According to r2SCAN on r2SCAN+rVV10 geometries, a freestanding (112)-oriented tetragonal HfO₂ (P42/nmc) thin film with a thickness of 8 cation layers (indices based on a 3.6 × 3.6 × 5.2 Å unit cell, +3% in-plane biaxial strain, no adsorbates) (remark: not checked against measurements) has an energy of the equally strained crystal that it was cut from relative to the bulk monoclinic (P21/c) phase without strain of 184.7 meV per cation.
At the PBEsol on r2SCAN+rVV10 geometries level, a free-standing (111) slab of polar orthorhombic (Pca21) ZrO₂ with 5 cation layers (biaxially strained by -1.5%, bare surfaces, polar axis [001]) (remark: not checked against measurements) shows an energy of the equally strained crystal that it was cut from relative to the bulk monoclinic (P21/c) phase without strain of 63.7 meV per cation and a vacuum level at the polarization's positive face minus that at its negative face of -1.79 eV.
At the one-shot HSE06 on r2SCAN+rVV10 orbitals and geometries level, a free-standing (100) film of 6 cation layers cut from antipolar orthorhombic (Pbca) Hf0.5Zr0.5O2 (indexed on a 10.0 × 5.2 × 5.1 Å cell, Hf and Zr in alternate planes, at -3% biaxial strain, bare) (remark: not checked against measurements) shows an energy of the equally strained crystal that it was cut from relative to the bulk monoclinic (P21/c) phase without strain of 136.7 meV per cation.